Computed values

B2 Ba1 O6 Sr1 Zn1 (Cm) was studied in vdW-DF-C09, where its computed band gap equals 3.83 eV.
Hf1 Re1 Ti2 (Immm) was studied in AM05 (remark: doubtful: it includes the strain energy of another functional's geometry), where its energy of formation equals -0.23 eV per atom.
Within DFT (PBEsol), LaYSb2B2N2 (P4mm) (remark: without LO-TO splitting) is found to have a top optical phonon of 1441 cm⁻¹.
Bi2 Pd1 Pt2 (R-3m) (under biaxial strain of -2% in the (0001) plane) was studied in DFT (PBEsol), where its density of states within about 0.2 eV of the Fermi level equals 0.419 states/eV per atom, its energy relative to the unstrained cell equals 8.741 meV/atom and its mean in-plane stress, positive in tension equals -3.273 GPa.
O1 Rb6 Te2 (P-3m1) was studied in DFT (r2SCAN), where its static permittivity equals 8.8.
Ca2 Cd1 O6 W1 (R3) was studied in DFT (PBEsol) (remark: doubtful: two programs disagree under PBEsol), where its hole mass (harmonic mean over directions) equals 3.230 m_e.
Within rev-vdW-DF2, GeH3Cl (Cmc21) (at 6 GPa) is found to have a lowest optical phonon at the zone centre (negative if imaginary) of 66.99 cm⁻¹.
Within HSE06+BSE, L-Mg2NF (external pressure of 10 GPa) is found to have a refractive index at 589 nm with excitons of 1.954.
Bi1 Gd2 O2 (I4/mmm) (under biaxial strain of +1% in the (001) plane) was studied in BLYP+U, where its density of states within about 0.2 eV of the Fermi level equals 0.135 states/eV per atom, its spin polarisation near the Fermi level equals -0.87 % and its largest spin moment on one atom equals 6.848 μB.
Within PET-OMAD-S (machine-learned potential), Al1 Ru1 (R-3m) is found to have a longitudinal speed of sound in a polycrystal of 6.453 km/s, a transverse speed of sound in a polycrystal of 3.499 km/s and an elastic Debye temperature of 492.4 K.
K1 Lu1 S2 (P-3m1) was studied in PET-MAD-S 1.6 (machine-learned potential), where its highest zone-centre vibration of the computed cell equals 287.1 cm⁻¹.
Within DFT (r2SCAN), Al2 Ga1 Sb3 (Immm) is found to have a density of 5.864 g/cm³, a mean distance to the nearest neighbour of 2.841 Å, a lattice constant a of 3.300 Å, a lattice constant b of 5.680 Å, a lattice constant c of 14.78 Å and a mean distance from the Sb site to its 6 nearest neighbours of 2.923 Å.
Within optPBE-vdW, Pt1 S2 Sn1 Te2 (P3m1) is found to have a lowest optical phonon at the zone centre (negative if imaginary) of 22.32 cm⁻¹.
Within DFT (r2SCAN), Li6 O6 Te1 (R-3) is found to have an energy of formation of -1.91 eV per atom.
Within DFT (PBEsol), As1 Ca4 Cs1 P2 (P4/mmm) is found to have a volume of 33.8 Å³ per atom.
Within hybrid DFT (HSE06), MoN (P63/mmc) (+0.75% uniaxial strain along [0001]) is found to have a density of states within about 0.2 eV of the Fermi level of 0.276 states/eV per atom, an energy relative to the unstrained cell of 1.261 meV/atom and a uniaxial stress, positive in tension of 5.204 GPa.